Computed values

formula, symmetry, case, theory, remark, result
gaseous BaI, -, name: barium monoiodide, G0W0@ωB97X-D3(BJ)//ωB97X-D3(BJ), not checked against measurements, "negative of the energy of occupied level 1 relative to vacuum, counted from the highest, degenerate levels grouped 5.1 eV; negative of the energy of occupied level 2 relative to vacuum, counted from the highest, degenerate levels grouped 9.0 eV; negative of the energy of occupied level 3 relative to vacuum, counted from the highest, degenerate levels grouped 9.4 eV; negative of the energy of occupied level 4 relative to vacuum, counted from the highest, degenerate levels grouped 19.4 eV"
"rearranged form of amorphous HfO2 with F, then modified (O replaced by 2 F: 3.3 per nm²)", -, "recoil ejection of HfF from the surface, single trajectory, 15.31 eV kick to the whole HfF group along the outward normal (1 Hf-O and 5 Hf-F surface bonds, Hf 2.21 Å below the topmost atom), 1.19 nm² cell at 0 K, fragment taken as the kicked atoms with the ligands they carried, less any lost on the way", r2SCAN molecular dynamics, "may be off, as the trajectory didn't conserve energy well; a learned potential made the glass", normal kinetic energy of the departing fragment at 140.55 fs 4.24 eV; normal kinetic energy of the departing fragment at 164.54 fs 4.91 eV; normal kinetic energy of the departing fragment at 188.53 fs 5.03 eV; normal kinetic energy of the departing fragment at 209.53 fs 4.63 eV; normal kinetic energy of the departing fragment at 236.53 fs 3.35 eV
aqueous-phase deprotonation step [B(H₂PO₄)(OH)₂] → [B(HPO₄)(OH)₂]⁻ + H⁺, -, "ligand, in any protonation state: phosphate", ωB97M-V/C-PCM//B3LYP-D4 with no outer waters and a literature proton hydration energy, the same calculation in ωB97M-V/SMD missed its lab check, pKa (25 °C) -1.1
wurtzite GaN, P63mc, "Sc on Ga's site next to interstitial N, charge 0, C1 but nearly Cs symmetry, local vibrational mode: the 2nd highest of 3, an asymmetric Ga-N-Sc stretch", r2SCAN meta-GGA, -, proportion of the vibrational mode's kinetic energy localised on the nitrogen of the defect 0.66; fractional contribution to the kinetic energy of the mode from one nitrogen atom located 1.34 Å from the defect nitrogen 0.16; mode KE fraction on one Sc (2.00 Å from defect N) 0.07; mode KE fraction on one Ga (1.84 Å from defect N) 0.03; polar angle θ of the displacement relative to c (defect N) 18 deg
alpha-alumina, R-3c, "interstitial Ag atom (Agᵢ), charge +2, spin 1/2, about Ci symmetry, nucleus: Al with 6 O at 1.79 to 2.10 Å, 2.3 Å from the atom with the most spin, mean of 2 alike", PBEsol on HSE06 geometries, the isotropic part lacks core polarization, a_iso(²⁷Al) -7.30 MHz; axial part b of the aluminum-27 hyperfine interaction (A∥ = A_iso + 2b) -0.40 MHz
a-In-Zn-O (cation ratio In:Zn = 5:1), -, "In atom (neighbours O at 2.01, 2.03, 2.24 and 2.43 Å; nearest metal In at 2.99 Å; 3.12 Å from the defect) with the most spin in its sphere at an O vacancy holding one H (charge 0; as H on metal; the missing O was bonded to 3 In; nearest metals In at 2.1 Å, In at 2.1 Å, In at 2.2 Å, In at 3.1 Å and Zn at 3.5 Å)", r2SCAN meta-GGA, a learned potential made the glass; the structure isn't a minimum in HSE06; it may ionize in a larger cell; this form is never the stable one in HSE06, local s spin magnetization inside the PAW sphere 0.089 electrons; np↑ − np↓ within the atomic PAW sphere 0.082 electrons; local d spin magnetization in the PAW sphere 0.004 electrons
first intermediate in the aqueous cleavage of the Si-O bond of SiF3-OSn(OH)3 (a cluster model of a silicate of Sn) by acid hydrolysis with H3O⁺, -, "3 further explicit waters, etchant at 1 mol/L, associative path; at this point: adduct", ωB97M-V/SMD//B3LYP-D4, -, Wiberg bond index of the Si–O bond to the leaving group 0.73; intrinsic atomic orbital partial charge on the central silicon atom 1.98 e; IAO partial charge of the leaving oxygen atom -1.03 e
"scandium-doped HfO₂, monoclinic P21/c polymorph, 6.25% cation-site substitution, 1.56% of O sites vacant as compensation", -, "in-plane lattice fixed to the polar phase's (111) plane at -3% biaxial strain, most stable orientation of this phase, one Hf₃₀Sc₂O₆₃ special quasirandom structure", r2SCAN+rVV10, the monoclinic phase is strongly distorted, "in-plane film stress, averaged over the two in-plane directions (tensile > 0) -5.6 GPa"
"Ge(111) bearing one H per top Ge atom, following adsorption of 9.6 H per nm²", -, lateral cell area of 1.25 nm², r2SCAN+rVV10, "a rebuilt layer, which a real surface needn't reach; from a provisional projection", average H–Ge ICOHP of added H bonded to 1 Ge -6.02 eV; average H–Ge ICOBI of added H atoms coordinated to 1 Ge 0.95
ordered GeSe₀.₂₅S₀.₇₅, P-1, "interstitial Ru atom (Ruᵢ), alloy with an ordered atomic arrangement", r2SCAN+rVV10, -, "net atomic charge of Ru from Bader analysis, defect charge state +2 0.14 e; net atomic charge of Ru from Bader analysis, defect charge state +1 0.13 e; net atomic charge of Ru from Bader analysis, defect charge state 0 0.03 e; net atomic charge of Ru from Bader analysis, defect charge state -1 -0.01 e; net atomic charge of Ru from Bader analysis, defect charge state -2 -0.09 e"
N on Si's site near the interface of pseudomorphic Si0.75Ge0.25 on Si(001), -, "d = 7.2 Å into Si from interface 1, 4 bonded Si neighbours", HSE06 hybrid DFT, one site in one model; shallow levels aren't counted, stable charge state q at EF = EV (Si₀.₇₅Ge₀.₂₅) 1 e; equilibrium charge state with EF at the conduction band edge of Si₀.₇₅Ge₀.₂₅ -1 e
clean (10-10) facet of AlN, -, "ordered monolayer of the carboxylic acid C9H18O2 (R-COOH → RCOO* + H*, R = octyl, H* on a surface anion), molecules packed at 2.59 per nm², 2 to a cell", r2SCAN+rVV10 on rev-vdW-DF2 geometries, this kind of calculation missed its lab check; such changes were mostly too negative, "change in work function after coating, taken as the vacuum-level step with band bending neglected -1.51 eV"
sulfur-doped AlP (F-43m) with a dopant concentration of 3.8×10²⁰ atoms/cm³ (1.56% of the phosphorus replaced), -, "periodic dopants in the neutral charge state, lattice vectors of the r2SCAN-relaxed undoped host, spin-orbit effects omitted", TASK on r2SCAN geometries, not checked against measurements, "root-mean-square matrix element for electron scattering by dopants, multiplied by the cell volume, at wavevector transfer 1.15 Å⁻¹ and 0.00 eV from the band edge 74 eV Å³"
BCl₃ adsorbate on a fluorinated wz-ZnO(0001) slab with 5.6 bridging F per nm², -, "intact molecule, surface coverage 0.92 nm^-2", HSE06-D3//r2SCAN+rVV10, not checked against measurements; the slab has an unscreened polarization field; a bond of the surface opens, adsorption energy (negative if bound) -2.38 eV
"GaN (wurtzite), Ca content 4.17% and Sn content 4.17% of cation sites", -, "cell and ions relaxed to zero stress, single Ga₄₄Ca₂Sn₂N₄₈ SQS cell", HSE06 hybrid DFT, the same calculation in r2SCAN+rVV10 missed its lab check, high-frequency relative permittivity ε∞ perpendicular to c 5.18; εzz^∞ (z ∥ c) 5.31
CH₂CH₂OH/Ir(111) precovered with hfac at a density of 1.9 nm⁻², -, "1.61 nm² cell, hfac: hexafluoroacetylacetonate", RPBE//rev-vdW-DF2, the same calculation in rev-vdW-DF2 missed its lab check on clean surfaces; the clean surface's cell may differ in width, adsorption energy difference from the bare surface (positive if weaker) 0.88 eV